ZrTaRu, (110) film, about 11 Å thick, with Fe for the outermost Ru by DFT-LDA → workfunction 3.6 eV